Computed values

According to r2SCAN+D4, O8 Se1 Te3 in P-1, triclinic (remark: without LO-TO splitting) has a highest zone-center phonon frequency of 801 cm⁻¹.